Computed values

fcc Cu Σ27 (115)[1-10] STGB with Cl, solute coverage 1.0 atoms/nm² by RPBE (remark: the same calculation in r2SCAN missed its lab check; may depend on the cell's size) => segregation energy from its most stable site in bulk Cu (negative if bound) (most stable site) -0.44 eV